| compound | space group | functional | K_0 [GPa] |
|---|---|---|---|
| hexagonal perovskite NiRbCl3 | - | r2SCAN+U | 20 |
| La5PTe4 | #139 | r2SCAN+rVV10 | 62 |
| AuGaTe2 | Ibam | r2SCAN+rVV10 | 26 |
| Ir2NbTiSr | #119 | r2SCAN | 137 |
| MnSiS4 | C2/m | r2SCAN+rVV10 | 42 |
| ZnHf2P | #11 | r2SCAN | 148 |
| AlRuCrV | #216 | r2SCAN | 185 |
| Cu2Pt4La3 | #12 | r2SCAN | 102 |
| Au3Ca4Ge | #25 | r2SCAN | 52 |
| Eu2C3O9 | #5 | r2SCAN | 54 |
| Pd4VZr2As4 | #6 | r2SCAN | 130 |
| CoNi4Cu | P4/mmm | r2SCAN | 211 |